{"formula": "W3Se2Te4", "sg": "P3m1", "case": "uniaxial [1-100] strain of -1.6%", "xc": "SCAN", "reciprocal of the direction-averaged inverse hole effective mass [mₑ]": 0.620}
{"formula": "C16H10ZnN4O2", "sg": "P-1", "case": "3 GPa", "xc": "rVV10", "reciprocal of the direction-averaged inverse hole effective mass [mₑ]": 1.909}
{"formula": "C18H19F2FeN6O3S2", "sg": "Cc", "xc": "HSE06 hybrid DFT", "remark": "doubtful", "reciprocal of the direction-averaged inverse hole effective mass [mₑ]": 5.051}
{"formula": "Pd4SrBa3Te4", "sg": "C2", "case": "+0.75% isotropic strain within the (010) plane", "xc": "DFT (PBEsol)", "remark": "doubtful: the gap is so narrow that the bands may be inverted", "reciprocal of the direction-averaged inverse hole effective mass [mₑ]": 0.170}
{"formula": "Li2BaCrO4", "sg": "I-42m", "xc": "AM05+U", "reciprocal of the direction-averaged inverse hole effective mass [mₑ]": 1.805, "largest on-site spin moment [μB]": 2.002}
{"formula": "TlAgBr2Cl2", "sg": "Cm", "xc": "DFT-LDA", "remark": "doubtful", "reciprocal of the direction-averaged inverse hole effective mass [mₑ]": 1.474}
{"formula": "N2S7", "sg": "P-1", "xc": "r2SCAN+D3(BJ)", "reciprocal of the direction-averaged inverse hole effective mass [mₑ]": 1.268}
{"formula": "SrLi2O2", "sg": "P-3m1", "xc": "r2SCAN meta-GGA", "reciprocal of the direction-averaged inverse hole effective mass [mₑ]": 1.124}